First-principles data

OFR2 predicts that trigonal TiTaN (#164) has a ΔHf of -1.24 eV per atom.
PET-MAD-S 1.6 (machine-learned potential) gives orthorhombic Hf₂SiGe (#31) a ΔHf of -0.76 eV per atom.
MACE-MPA-0 (machine-learned potential) gives tetragonal SnHg₂GeP₄ (#82) a ΔHf of 0.04 eV per atom.
HSE06 predicts that Ba2CaB2Se6 (C2/m) has a ΔHf of -1.30 eV per atom.
PET-OMat-S (machine-learned potential) gives Sr3Ag2Zn2P4 (P-3m1) a ΔHf of -0.72 eV per atom.
r2SCAN+rVV10 predicts that orthorhombic RuMo (#59) has a ΔHf of 0.14 eV per atom.
HSE06 predicts that tetragonal CuRuZrMg (#99) (remark: doubtful: it includes the strain energy of another functional's geometry) has a ΔHf of -0.30 eV per atom.
HSE06 gives LuScN2 (Cmmm) a ΔHf of -1.96 eV per atom.
PET-OMAD-S (machine-learned potential) predicts that orthorhombic ZnTaZr (#74) has a ΔHf of -0.08 eV per atom.
PET-OMat-S (machine-learned potential) gives cubic SnNi₂Ta (#225) a ΔHf of -0.19 eV per atom.
PET-OMAD-S (machine-learned potential) gives orthorhombic Ir₃Ru (#47) a ΔHf of -0.01 eV per atom.
PET-MAD-S 1.6 (machine-learned potential) gives Mg3Hg3Se2S4 (Cm) a ΔHf of -0.90 eV per atom.